SiC in P63mc, S on C's site at the Si core of the basal 30° Shockley partial, 4H polytype, Burgers vector 1/3⟨1-100⟩, line along ⟨11-20⟩, glide plane (0001), core structure: glide set, with its core atoms paired along the line, one defect per 12.3 Å of line by DFT (r2SCAN) (remark: this method missed its lab check in Si) → defect–dislocation binding energy for q = +2, positive for attraction 0.83 eV, defect–dislocation binding energy for q = +1, positive for attraction 0.98 eV, defect–dislocation binding energy for q = 0, positive for attraction 1.03 eV
Si in #227, Pb substituting for Si at the Lomer dislocation, Burgers vector 1/2⟨110⟩, line along ⟨110⟩, glide plane (001), core structure: 5/7 ring, one defect per 15.4 Å of line by HSE06 on r2SCAN geometries (remark: the same calculation in r2SCAN missed its lab check; the crystal between the cell's cores is strongly sheared) → dislocation binding energy for a Fermi level 0.23 eV above the valence band maximum, positive if attractive 1.23 eV, dislocation binding energy for a Fermi level 0.93 eV above the valence band maximum, positive if attractive 1.23 eV
W in Im-3m, Sn on W's site at the 1/2⟨111⟩ edge dislocation, Burgers vector 1/2⟨111⟩, line along ⟨112⟩, glide plane (110), one defect per 7.7 Å of line by r2SCAN on PBEsol geometries (remark: this method missed its lab check) → defect–dislocation binding energy, positive for attraction 1.69 eV
GaAs in F-43m, Bi on As's site at the Ga core of the 90° Shockley partial, Burgers vector 1/6⟨112⟩, line along ⟨110⟩, glide plane (111), core structure: glide set, with the double-period reconstruction, one defect per 16.0 Å of line by DFT (r2SCAN) (remark: this method missed its lab check in Si) → dislocation binding energy for a Fermi level 0.21 eV above the valence band maximum, positive if attractive 0.80 eV, dislocation binding energy for a Fermi level 0.82 eV above the valence band maximum, positive if attractive 0.59 eV
Mo in Im-3m, Ta on Mo's site at the 1/2⟨111⟩ 71° mixed dislocation, Burgers vector 1/2⟨111⟩, line along ⟨111⟩, glide plane (110), one defect per 8.1 Å of line by r2SCAN on PBEsol geometries (remark: this method missed its lab check in other metals) → defect–dislocation binding energy, positive for attraction 0.18 eV
GaN in P63mc, Ge on Ga's site at the threading screw (c-type) dislocation, Burgers vector [0001], line along [0001], lowest core structure found, one defect per 10.4 Å of line by HSE06 on r2SCAN geometries (remark: the same calculation in r2SCAN missed its lab check in Si) → dislocation binding energy for a Fermi level 1.36 eV above the valence band maximum, positive if attractive 0.80 eV, dislocation binding energy for a Fermi level 3.07 eV above the valence band maximum, positive if attractive 1.33 eV